Calculated properties

When a surface F atom (bonded to Hf, and to Ti of the adsorbate; level with the adsorbate-free surface's top heavy atom; one of 2 alike) beside intact adsorbed TiCl4 on fluorinated monoclinic HfO2(-111), with 18.3 F per nm² (coverage 0.76 per nm²) is calculated with PBEsol ΔSCF on r2SCAN+rVV10 geometries (remark: its lab check passed, but had no case like this; the surface is metastable, as it has a lower form; partly dissociated, with a bond stretched by over 18%; a bond of the surface opens), the core-level F 1s binding energy (from the vacuum level of the adsorbate-free surface, calibrated to one measured line) is 691.87 eV.